Q: What does GGA-PBEsol give for K<sub>2</sub>LiAsO<sub>4</sub> in P2<sub>1</sub>/c?
A: The enthalpy of formation is -1.82 eV/atom.

Q: What does r²SCAN give for Bi<sub>3</sub>IrO<sub>7</sub> in Cmcm?
A: The enthalpy of formation is -1.14 eV/atom.

Task: estimate the r2SCAN+rVV10 result for Na<sub>3</sub>SnBi<sub>2</sub> in Cmcm.
Answer: enthalpy of formation -0.32 eV/atom

Task: estimate the HSE result for Be<sub>2</sub>PtS<sub>3</sub> in P-4m2.
Answer: enthalpy of formation -0.98 eV/atom

Q: What does r²SCAN give for Sr2SiB2O7 in P21 (no spin)?
A: The enthalpy of formation is -2.97 eV/atom.

Q: What does r²SCAN give for Te<sub>8</sub>S in C2?
A: The enthalpy of formation is 0.02 eV/atom.

Task: estimate the r²SCAN result for Zr<sub>5</sub>ReOs<sub>4</sub> in P4/m.
Answer: enthalpy of formation -0.57 eV/atom

Task: estimate the r2SCAN+rVV10 result for HfGeSi in Cmcm.
Answer: enthalpy of formation -0.55 eV/atom

Task: estimate the r2SCAN+rVV10 result for Cu<sub>3</sub>VSeS<sub>3</sub> in Cmc2<sub>1</sub>.
Answer: enthalpy of formation -0.66 eV/atom

Task: estimate the r2SCAN+rVV10 result for CsBaP in P6<sub>3</sub>/mmc.
Answer: enthalpy of formation -0.87 eV/atom

Task: estimate the r2SCAN+U result for Zn2W3O8 in P213.
Answer: enthalpy of formation -1.76 eV/atom

Task: estimate the r²SCAN result for MgHfTiZnAl4 in Pmm2.
Answer: enthalpy of formation -0.36 eV/atom

Q: What does r2SCAN+U give for CuPtO<sub>2</sub> in Pmmm?
A: The enthalpy of formation is -0.66 eV/atom.

Q: What does r²SCAN give for Sc2In3Al3S12 in P312?
A: The enthalpy of formation is -1.23 eV/atom.

Q: What does r²SCAN give for Pt<sub>2</sub>ThS<sub>4</sub> in I4<sub>1</sub>/a?
A: The enthalpy of formation is -1.23 eV/atom.

Q: What does r2SCAN+rVV10 give for BaCdGeS4 in Ama2?
A: The enthalpy of formation is -1.21 eV/atom.

Task: estimate the r2SCAN+rVV10 result for NdHf3S6 in C2/m.
Answer: enthalpy of formation -1.93 eV/atom

Task: estimate the r²SCAN result for SrSnO<sub>2</sub> in Pc.
Answer: enthalpy of formation -2.19 eV/atom

Task: estimate the r²SCAN result for tungsten trioxide in R3m.
Answer: enthalpy of formation -2.30 eV/atom
Measurements on WO3 (monoclinic, P21/c) find a formation enthalpy of -842.7 kJ/mol (298 K).

Q: What does r²SCAN give for Nb<sub>4</sub>NiGe in I422?
A: The enthalpy of formation is -0.34 eV/atom.

Task: estimate the r2SCAN+U result for gallium vanadate in P-1.
Answer: enthalpy of formation -2.27 eV/atom

Q: What does r²SCAN give for Ti<sub>3</sub>PtN in Pm-3m?
A: The enthalpy of formation is -1.34 eV/atom.

Q: What does r²SCAN give for BiHf<sub>4</sub>S<sub>3</sub> in P-6m2?
A: The enthalpy of formation is -1.22 eV/atom.

Q: What does HSE give for LiHg<sub>2</sub>InS<sub>4</sub> in I-42m?
A: The enthalpy of formation is -0.66 eV/atom.